First-principles data

r²SCAN predicts that a Sr2Sn(101) slab [Pnma] (outermost layer Sn, subsurface Sr, from the bulk band edges) has an electron affinity of 2.51 eV.
PBE0 gives P on Si's site next to interstitial H in β-Si3N4 [P63/m] (remark: some electrons of P_Si–H_i(-4) may be the host's own; P_Si–H_i(-4) may not be converged; some electrons of P_Si(-3) may be the host's own) a binding energy (positive if they attract) (P_Si(-3) + H_i(-1) → P_Si–H_i(-4)) of 0.15 eV.
r²SCAN predicts that a MnIr5(100) slab [P2/m] (outermost layer half a layer of Mn, subsurface Ir) has an outer atoms move out from slab middle (Mn) of -0.11 Å.
r²SCAN with HSE06 band edges gives Rh vacancy in RhSbSe [P213] a unpaired electrons (charge +1) of 0.00, a unpaired electrons (charge 0) of 1, a unpaired electrons (charge -2) of 1 and a unpaired electrons (charge -3) of 0.00.
r²SCAN+U predicts that a spinel ZnMn2O4(110) slab (outermost layer half a layer of Zn, subsurface 2 O) has an empty surface states below conduction bottom of 0.83 eV and a tensile surface stress averaged over directions of 2.7 N/m.
r²SCAN with HSE06 band edges predicts that a cobalt atom occupying an indium lattice site in ZnInGaO4 [R3m] has a transition level above valence band (+1/0) of 1.16 eV, a transition level below conduction band (+1/0) of 1.85 eV, a transition level above valence band (0/-1) of 2.60 eV and a transition level below conduction band (0/-1) of 0.41 eV.
r²SCAN with HSE06 band edges gives an iron atom occupying an arsenic lattice site in Cu6As4S9 [P1] (Wyckoff site 1a, (x, y, z) = (0.87, 0.29, 0.37), atomic chemical potentials minimizing the defect formation energy) (remark: further charges may be stable) a formation energy with Fermi level in mid gap of 0.92 eV.
r²SCAN gives a random substitutional alloy of Ta1.476V0.524C [P-3m1] a formation energy of -0.62 eV/atom.
r²SCAN+rVV10 gives a FeGa2S4(0001) slab [P-3m1] (outermost layer S, subsurface Ga, from the bulk band edges) an ionization potential of 4.55 eV.
r²SCAN with HSE06 band edges gives an oxygen self-interstitial in two-layer pseudowollastonite (CaSiO3) a transition level above valence band (+2/+1) of 0.37 eV, a transition level below conduction band (+2/+1) of 6.17 eV, a transition level above valence band (+1/0) of 1.01 eV, a transition level below conduction band (+1/0) of 5.53 eV, a transition level above valence band (0/-2) of 2.56 eV and a transition level below conduction band (0/-2) of 3.98 eV.
r²SCAN gives a Ti3IrPtIn3(0001) slab [P-6] (outermost layer half a layer of Ti, subsurface IrPtIn3) a tensile surface stress averaged over directions of 0.6 N/m.
r²SCAN predicts that a Rb2Cu2TiS4(100) slab [P42/mcm] (outermost layer half a layer of Cu, subsurface Rb) has an empty surface states below conduction bottom of 0.51 eV and a tensile surface stress averaged over directions of 0.1 N/m.